DFT results

[LAK] InAlSeS [Pnma] (remark: doubtful: it includes the strain energy of another functional's geometry): energy of mixing from InAlS2 and InAlSe2 in the Pnma structure = -9.635 meV/atom